Formula  Space group  Functional  Elastic constant C44 [GPa]  Poisson's ratio (Hill average)
Au1 Ge1 Li2  F-43m  GGA-PBEsol  66.56  0.287